DFT results

low-density amorphous InGaZnO4 (5.24 g/cm³) with an O vacancy, 168-atom sample no. 6, Fermi level at the conduction band minimum, against ½O2
functional: DD-PBE0
remark: a learned potential made the glass; not checked against measurements
formation energy of the energetically most favourable site, charge 0: 2.49 eV